Simulation summary

Crystal & Case & Method & Remark & Result \\
\hline
loss of one H atom from adsorbed CH₂NH₂ to the Cu(111) surface, leaving CH₂NH* and H* & - & RPBE//rev-vdW-DF2 & - & activation barrier from the adsorbed reactant 0.91 eV \\
shorted SrRuO₃(001)/KNbO₃(001)/SrRuO₃(001) MFM stack (tetragonal P4mm ferroelectric, SrO electrode termination) & tFE = 17 cation layers, NbO₂-terminated, cubic perovskite SrRuO₃ strained to the FE lattice, sharp interfaces, single domain & r²SCAN+rVV10 & this method missed its lab check; carriers spilled into the film in r2SCAN+rVV10, so barriers and fields reflect a pinned band edge, not the interface; includes any change in the interface's bonding & change in the electron barrier on polarization switching (pointing away from the electrode minus toward it) 0.64 eV; change in the electron barrier on polarization switching (pointing away from the electrode minus toward it, scaled to a thick film) 0.93 eV; effective screening length 0.109 Å \\